DFT results

Crystal, System, Method, Transition-state interatomic distance of the H–Si bond made in the reaction [Å], TS bond length of the C–H bond that is cleaved [Å], TS bond length of the shorter of the two Si–C bonds that are cleaved [Å], TS bond length of the longer of the two Si–C bonds that are cleaved [Å], Lower bound on the imaginary frequency of the transition state [cm^-1]
otherwise clean Si(001)-2×1, "reaction C2H5* → H* + C2H4(g) (β-hydride elimination; the group's β H atom goes to a surface Si atom that is two bonds from its site) at the two atoms of one dimer (Si-C2H5 and Si-H), 2.36 nm² cell", r2SCAN+rVV10, 1.54, 2.06, 2.10, 3.02, 393